First-principles data

Calculations on RuPd2 (P-3m1) with PBE yield a density of 11.73 g/cm³, an energy relative to the most stable decomposition products of 36 meV atom⁻¹, a cohesive energy (E_coh) of 4.69 eV per atom and a N(E_F) of 1.87 per eV per atom. Measurements on Ta2GaC (P63/mmc) find a density of 13.05 g/cm³ (theoretical density from lattice parameters). Calculations on MAX-phase Ta2GaC with r²SCAN yield a density of 12.99 g/cm³, an energy relative to the most stable decomposition products of -13 meV atom⁻¹ and a N(E_F) of 0.37 per eV per atom. With HSEsol, we obtain for Ra2SrP2 (P-3m1, no. 164) an E_form of -0.94 eV per atom. Calculations on CsPb2RhO6 (P-31m) with r2SCAN+rVV10 yield a density of 6.24 g/cm³ and a cohesive energy (E_coh) of 4.21 eV per atom. With r²SCAN, we obtain for TbHf3Ni4 (Pmm2, no. 25) a cell volume per atom of 16.8 Å3/atom. Calculations on La2AsTe (R-3m, no. 166) with PBE yield a net magnetic moment μ of 0.00 μ_B/atom. With PBE, we obtain for HfTiSi (I4/mmm, no. 139) a computed VBM–CBM gap of 0.00 eV. With HSE06, we obtain for Rb3VSe4 (I-43m, no. 217) a computed smallest direct band-gap energy E_g,dir of 2.11 eV. With r²SCAN, we obtain for CsLiCd3S4 (R3m) a net magnetic moment μ of 0.00 μ_B/atom. Calculations on ScRhBi (P-62m, no. 189) with r²SCAN yield a cell volume per atom of 20.2 Å3/atom. With HSE06, we obtain for RbCuC2 (P63/mmc, no. 194) an E_form of 0.30 eV per atom. With r²SCAN, we obtain for Fe5Pt3N (I-4m2, no. 119) a net magnetic moment μ of 1.81 μ_B/atom. Experimentally, Cs2TiF6 (P-3m1) has a density of 4.1 g/cm³. Calculations on Cs2TiF6 (Fm-3m) with PBE0 yield a computed smallest direct band-gap energy E_g,dir of 8.22 eV, a density of 3.67 g/cm³ and an energy relative to the most stable decomposition products of -45 meV atom⁻¹. Calculations on PdPb9 (I4/m) with r²SCAN yield a cell volume per atom of 30.1 Å3/atom. Calculations on LaMoO3 (R-3c, no. 167) with r2SCAN+U yield a computed VBM–CBM gap of 3.01 eV. Calculations on Li4Fe3VO8 (R-3m, no. 166) (element: Fe) with r2SCAN+U+V yield a mean r2SCAN linear-response U of 4.72 eV and an average metal–ligand intersite Hubbard V from linear response (r2SCAN) of 0.76 eV.